formula & theory & remark & lowest-energy charge state for a mid-gap Fermi level [e] & stable charge state, max. [e] & smallest stable q (signed) [e] \\
\hline
Nb on W's site beside a vacancy of Se in free-standing monolayer 2H-WSe2 & dielectric-dependent range-separated hybrid r²SCAN & a charge is only barely stable & -1 & 1 & -1 \\